First-principles data

* LiGeVTe3 (space group P21/m): r2SCAN+rVV10 effective mass of electrons along the crystallographic b axis 4.2 m0, effective electron mass at 14° to the ab-plane normal 25 m0
* Cs2PaI4Cl2 (space group C2/m): r2SCAN+rVV10 effective mass of electrons along the crystallographic b axis 3.1 m0, me* at 3° from a 40 m0
* SmTlSiSe4 (space group P21/m): r2SCAN+rVV10 effective mass of electrons along the crystallographic b axis 0.52 m0, me* at 2° from a 0.60 m0, effective electron mass at 2° to the ab-plane normal 1.4 m0
* C12H6N2O2S2 (space group P21/c): r2SCAN+rVV10 effective mass of electrons along the crystallographic b axis 1.0 m0, me* at 29° from [101] 19 m0
* Ta2MnSr3O9 (space group P-3m1): r2SCAN+U mn* parallel to the (001) plane 0.83 m0, electron m* (∥ c) 1.5 m0
* Rb2B4O5(OH)4·H2O (space group P-1): r²SCAN electron effective mass me* (23° off the b-axis) 0.55 m0, me* at 12° from a 0.59 m0, effective electron mass at 14° to the ab-plane normal 0.64 m0
* Ag8Ba2Se7 (space group Pmn21): r²SCAN effective mass of electrons along the crystallographic b axis 0.25 m0, electron effective mass along [100] 0.37 m0, electron m* (∥ c) 0.43 m0
* ZrPbO3 (space group R-3c): r²SCAN mn* parallel to the (001) plane 0.46 m0, electron m* (∥ c) 0.41 m0
* Zn2MnN3 (space group Cmc21): r²SCAN electron m* (∥ c) 1.1 m0, electron effective mass along [100] 3.0 m0, effective mass of electrons along the crystallographic b axis 8.9 m0
* K2HfB2O6 (space group R-3m): r²SCAN mn* parallel to the (001) plane 0.83 m0, electron m* (∥ c) 1.2 m0
* HfDy2S5 (space group Pnma): r²SCAN effective mass of electrons along the crystallographic b axis 0.48 m0, electron m* (∥ c) 0.82 m0, electron effective mass along [100] 1.1 m0
* MnMgGe2O6 (space group P21/c): r2SCAN+U electron m* (∥ c) 0.36 m0, conduction-band effective mass along the bc-plane normal 0.40 m0, effective mass of electrons along the crystallographic b axis 0.41 m0
* MgIn2S4 (space group I-42m): r2SCAN+rVV10 mn* parallel to the (001) plane 0.23 m0, electron m* (∥ c) 0.26 m0
* CrYLaN4 (space group P21/m): r²SCAN effective mass of electrons along the crystallographic b axis 1.1 m0, conduction-band effective mass at 4° from the c axis 1.9 m0, effective mass of electrons at an angle of 4° to the normal of the (100) plane 5.8 m0
* WO5As (space group C2/c): r2SCAN+U electron m* (∥ c) 0.51 m0, conduction-band effective mass along the bc-plane normal 1.5 m0, effective mass of electrons along the crystallographic b axis 3.7 m0
* RbCaCO3F (space group P-62m): r²SCAN mn* parallel to the (001) plane 0.62 m0, electron m* (∥ c) 0.58 m0